- Ga3Al3PAs5 (P1), neutral Al vacancy (site 1 of 3), 24-atom cell: r²SCAN average outward displacement of the defect's nearest neighbors -0.021 Å, maximum atomic displacement in the host lattice 0.129 Å
- ordered In₀.₅Ga₀.₅Se₀.₅Te₀.₅ (P6₃mc), Zn incorporated on the In sublattice (Zn_In), sublattice concentration 1/8: PBEsol+D3(BJ) (remark: doubtful) net spin magnetisation per cell 0.477 μB, largest local spin magnetic moment μ_spin 0.018 μB
- ScAlNb₂O₈ (Cm), neutral native Nb interstitial (Nbᵢ), supercell size: 36 atoms: TASK net spin magnetisation per cell 0.998 μB, largest local spin magnetic moment μ_spin 0.593 μB
- ordered HfPtS₁.₅Se₂.₅ (Cm), two-dimensional (2D) nanosheet, 2L: rVV10 cleavage energy E_cl 0.46 J m⁻²
- BaReF₆ (R3̄m): r2SCAN+rVV10 largest local spin magnetic moment μ_spin 1.761 μB
- La3Pt2Si4 (C2/m), (001) surface, 8.3 Å film: r²SCAN average nearest-neighbor distance 2.636 Å, film thickness (nucleus to nucleus) 6.191 Å, shortest interatomic distance 2.367 Å
- Sr₂ZrGeO₆ (Fm3̄m), In incorporated on the Ge sublattice (In_Ge), sublattice concentration 1/4: r²SCAN (remark: doubtful: the cell's symmetry or starting geometry may have kept it from a lower structure) net spin magnetisation per cell 0.989 μB, largest local spin magnetic moment μ_spin 0.111 μB
- ordered Ga₂GeSe₀.₅S₀.₅ (I4̄): optB88-vdW highest zone-center phonon frequency of the computed cell 292.3 1/cm
- HfPd₉Sn₂ (P4/mmm), As incorporated on the Sn sublattice (As_Sn), sublattice concentration 1/4: r²SCAN substitution energy E_sub 1.40 eV
- Mg2Zn3Se5 (I-4m2), (100) surface, 4.1 Å film: HSE calculated lowest direct band-gap energy E_dir 3.569 eV
- ScZr₃In₃, (0001) surface slab, around 12 Å in thickness, indices relative to the ordered structure's axes, outermost In exchanged for Cd: r²SCAN WF 3.99 eV
- γ-Nb₄N₃ (I4/mmm): PBEsol+DMFT maximum dynamically screened moment of a d shell in the paramagnetic state 0.075 μB, largest instantaneous d-electron local moment 1.631 μB
- HfSn₂GeO₈ (P4̄m2): WC calculated largest spacing between adjacent energy levels near the Fermi level 1.583 eV, calculated HOMO-LUMO gap 1.583 eV
- BaAsF (Cmcm): GGA-PBEsol cell volume per atom 23.2 Å³ per atom
- Sn₃AsTe₂ (C2/m), (001)-oriented surface, 13.1 Å thick film: HSE WF 4.76 eV
- ordered Mg₀.₂₅Zn₀.₇₅Se (P4̄3m), neutral vacant Mg site (Va_Mg), pure-element reservoirs, 32-atom supercell: r2SCAN+rVV10 energy of formation 5.05 eV
- Fe₅B₂Si (I4/mcm), Al incorporated on the B sublattice (Al_B), sublattice concentration 1/8: HSE (remark: doubtful) net spin magnetisation per cell 52.86 μB
- Cu₃Ge (Pm3̄m), (311)-oriented surface, 4.4 Å thick film: GGA-PBEsol WF 4.57 eV; vs measured: Cu3Ge (ε1, orthorhombic, Pmmn): work function = 4.47 eV (film, epitaxial on c-plane sapphire, average, calibrated against HOPG, KPFM)
- Mo₃Si₄ (I4/mmm), neutral Si-on-Mo antisite (Si_Mo) (14-fold site), supercell size: 35 atoms: GGA-PBEsol density of electronic states g(E) within roughly 0.4 eV on either side of the Fermi level 0.266 states/eV per atom
- Y₂Pt₃Cu (P6₃/mmc): HSE calculated band gap E_g 0.00 eV
- Nb₈Cu₃NiAl₁₂ (R3̄m): r²SCAN mass density 6.077 g/cm^3, average nearest-neighbor distance 2.600 Å, cell length a 10.24 Å, cell parameter along the c axis 11.89 Å, mean bond length at the Cu site for 6-fold coordination 2.483 Å, mean bond length at the Ni site for 6-fold coordination 2.437 Å
- ScGe₃ (Cmcm): r²SCAN cell length a 3.877 Å, cell length b 19.92 Å, cell parameter along the c axis 3.829 Å, mass density 5.906 g/cm^3, average nearest-neighbor distance 2.590 Å, shortest interatomic distance 2.499 Å
- tetragonal rutile SnO₂, Na incorporated on the Sn sublattice (Na_Sn), dopant: Na, 25%: PBEsol+SOC (remark: doubtful: a missing or small moment may come from starting with too little spin, or none) net spin magnetisation per cell 0.000 μB, largest local spin magnetic moment μ_spin 0.000 μB
- δ′-NbN (P6₃/mmc), Ti incorporated on the Nb sublattice (Ti_Nb), sublattice concentration 1/18: GGA-PBEsol density of electronic states g(E) within roughly 0.4 eV on either side of the Fermi level 0.245 states/eV per atom